compound & system & method & remark & result \\
\hline
Cl_Mo in Mo3Si(110) (Si-terminated, site depth 4.1 Å) & - & BEEF-vdW on rescaled rev-vdW-DF2 geometries & the same calculation in rev-vdW-DF2 missed its lab check on pure metals & E_sub (Cl from HCl(g) − ½H2(g), Mo to Mo(s)) 4.57 eV \\
single Ge-for-Al substitution 2.5 Å under the mixed Al–Sc termination of Al3Sc(111) & - & rev-vdW-DF2 & this method missed its lab check on pure metals & Ge_Al defect formation energy with chemical potentials from solid Ge and solid Al -0.16 eV; solute segregation energy (zero at the corresponding site 4.9 Å deep, negative where this site is more stable) -0.16 eV \\
Sb in place of one Pd atom in the top plane of the Pd(111) surface & - & rev-vdW-DF2 & this method missed its lab check on pure metals & formation energy of substitutional Sb at the Pd site relative to SbH3(g) − 3/2 H2(g) and Pd(s) -4.05 eV; solute segregation energy (zero at the corresponding site 4.5 Å deep, negative where this site is more stable) -0.63 eV \\
N incorporated at one Si lattice site in the uppermost plane of the Si-terminated (111) facet of C54 TiSi2 & unit cell with a < b < c, N leaves the site during geometry optimization & r2SCAN+rVV10 on rescaled rev-vdW-DF2 geometries & the same calculation in rev-vdW-DF2 missed its lab check on pure metals; the clean surface is partly reconstructed & formation energy of substitutional N at the Si site relative to NH3(g) − 3/2 H2(g) and Si(s) 0.48 eV \\
Cu substituting for one Si atom in the outermost atomic layer of Si-terminated NbSi2(10-12) & - & rev-vdW-DF2 & this method missed its lab check on pure metals; metastable, as the impurity lies lower away from the site & Cu_Si defect formation energy with chemical potentials from solid Cu and solid Si 1.65 eV; solute segregation energy (zero at the corresponding site 4.1 Å deep, negative where this site is more stable) 0.15 eV \\
substitutional Al at a site 2.5 Å below the Cu(110) surface & - & RPBE on rescaled rev-vdW-DF2 geometries & the same calculation in rev-vdW-DF2 missed its lab check on pure metals & Al_Cu defect formation energy with chemical potentials from solid Al and solid Cu -0.70 eV; solute segregation energy (zero at the corresponding site 3.7 Å deep, negative where this site is more stable) -0.04 eV \\
one Mo atom filling a single Si vacancy 3.8 Å beneath the Co/Si-terminated (110) facet of CoSi2 & - & r2SCAN+rVV10 on rescaled rev-vdW-DF2 geometries & the same calculation in rev-vdW-DF2 missed its lab check on pure metals & Mo_Si defect formation energy with chemical potentials from solid Mo and solid Si 0.87 eV \\
W on Ta's site in amorphous Ta36Si14N50 & mean over sites & PBEsol on r2SCAN geometries & not checked against measurements; a learned potential made the glass; only 1 site gave a value & substitution energy with bulk W and bulk Ta as reference states 0.96 eV \\
substitutional Al at a site 1.4 Å below the Mo(100) surface & - & BEEF-vdW on rescaled rev-vdW-DF2 geometries & the same calculation in rev-vdW-DF2 missed its lab check on pure metals & Al_Mo defect formation energy with chemical potentials from solid Al and solid Mo 0.16 eV; solute segregation energy (zero at the corresponding site 4.6 Å deep, negative where this site is more stable) 0.32 eV \\
single As_Ru defect on a site 0.8 Å under the stepped (10-15) surface of Ru & - & RPBE on rescaled rev-vdW-DF2 geometries & the same calculation in rev-vdW-DF2 missed its lab check on pure metals & formation energy of substitutional As at the Ru site relative to AsH3(g) − 3/2 H2(g) and Ru(s) -1.39 eV; solute segregation energy (zero at the corresponding site 3.9 Å deep, negative where this site is more stable) -1.84 eV \\
K substituted at the Ta position in non-crystalline Ru50Ta50 & mean across local environments, one per site & PBEsol on r2SCAN geometries & not checked against measurements; a learned potential made the glass; only 2 sites gave a value & substitution energy with bulk K and bulk Ta as reference states 5.17 eV \\
Cu substituted at the Ru position in non-crystalline Ru72B28 & mean across local environments, one per site & r²SCAN & not checked against measurements; a learned potential made the glass & substitution energy with bulk Cu and bulk Ru as reference states 0.22 eV \\
substitutional Ge at a site 3.1 Å below the W(100) surface & - & BEEF-vdW on rescaled rev-vdW-DF2 geometries & the same calculation in rev-vdW-DF2 missed its lab check on pure metals & Ge_W defect formation energy with chemical potentials from solid Ge and solid W 1.12 eV; solute segregation energy (zero at the corresponding site 4.6 Å deep, negative where this site is more stable) -0.47 eV \\
fluorine substituted for one ruthenium atom 4.2 Å beneath the CsCl-type RuSi(110) surface terminated by both ruthenium and silicon & relaxed F position: off-site & BEEF-vdW on rescaled rev-vdW-DF2 geometries & the same calculation in rev-vdW-DF2 missed its lab check on pure metals & E_sub (F from HF(g) − ½H2(g), Ru to Ru(s)) 4.30 eV \\
N in place of one Rh atom 3.3 Å below the Si-terminated MnP-type RhSi(011) surface & axes b < a < c, N relaxes off the site & rev-vdW-DF2 & this method missed its lab check on pure metals & formation energy of substitutional N at the Rh site relative to NH3(g) − 3/2 H2(g) and Rh(s) 3.18 eV \\
substitutional C atom in the top layer of Ti(0001) & relaxed C position: off-site & r2SCAN+rVV10 on rescaled rev-vdW-DF2 geometries & the same calculation in rev-vdW-DF2 missed its lab check on pure metals; magnetic, but relaxed without spin; a whole plane shifted sideways, so it may depend on the slab's size & ΔE for host + CH4(g) → host with C in place of one Ti + 2 H2(g) + Ti(s) 0.96 eV \\
one Ge atom filling a single Si vacancy 4.9 Å beneath the Ni/Si-terminated (111) facet of NiSi & b < a < c setting & r2SCAN+rVV10 on rescaled rev-vdW-DF2 geometries & the same calculation in rev-vdW-DF2 missed its lab check on pure metals & Ge_Si defect formation energy with chemical potentials from solid Ge and solid Si 0.47 eV \\
P_Ni in δ-Ni2Si(100) (Ni-terminated, 0.7 Å below the surface) & b < a < c setting & r2SCAN+rVV10 on rescaled rev-vdW-DF2 geometries & the same calculation in rev-vdW-DF2 missed its lab check on pure metals; the clean slab may be magnetic & substitution energy ΔE_sub (P source: PH3 gas minus 3/2 H2, Ni sink: bulk ferromagnetic Ni) 0.02 eV \\
B in place of one Rh atom in the top plane of the Rh(100) surface & B relaxes off the site & r2SCAN+rVV10 on rescaled rev-vdW-DF2 geometries & the same calculation in rev-vdW-DF2 missed its lab check on pure metals & formation energy of substitutional B at the Rh site relative to BH3(g) − 3/2 H2(g) and Rh(s) -1.25 eV; solute segregation energy (zero at the corresponding site 3.7 Å deep, negative where this site is more stable) -1.49 eV \\
Mo in place of one Ti atom 1.3 Å below the Al-terminated γ-TiAl(110) surface & indices of the four-atom cell & rev-vdW-DF2 & this method missed its lab check on pure metals & Mo_Ti defect formation energy with chemical potentials from solid Mo and solid Ti 0.37 eV; solute segregation energy (zero at the corresponding site 4.2 Å deep, negative where this site is more stable) 0.05 eV \\
Cl in place of one Al atom in the top plane of the Al-terminated Al3Ti(110) surface & Cl relaxes off the site & BEEF-vdW on rescaled rev-vdW-DF2 geometries & the same calculation in rev-vdW-DF2 missed its lab check on pure metals & E_sub (Cl from HCl(g) − ½H2(g), Al to Al(s)) -0.41 eV; solute segregation energy (zero at the corresponding site 5.4 Å deep, negative where this site is more stable) -2.91 eV \\
substitutional S at a site 2.2 Å below the Ir(111) surface & - & r2SCAN+rVV10 on rescaled rev-vdW-DF2 geometries & the same calculation in rev-vdW-DF2 missed its lab check on pure metals & substitutional formation energy E_f (μ_S from gaseous H2S minus H2, μ_Ir from bulk solid Ir) 1.97 eV; solute segregation energy (zero at the corresponding site 4.4 Å deep, negative where this site is more stable) -0.67 eV \\
one Br-for-Si substitution 4.4 Å deep in tetragonal MoSi2(112) with Si termination & - & rev-vdW-DF2 & this method missed its lab check on pure metals & E_sub (Br from HBr(g) − ½H2(g), Si to Si(s)) 3.49 eV \\
F in place of one Al atom in the top plane of the Al/Ru-terminated RuAl(110) surface & F relaxes off the site & RPBE on rescaled rev-vdW-DF2 geometries & the same calculation in rev-vdW-DF2 missed its lab check on pure metals & E_sub (F from HF(g) − ½H2(g), Al to Al(s)) 2.22 eV; solute segregation energy (zero at the corresponding site 4.2 Å deep, negative where this site is more stable) -3.79 eV \\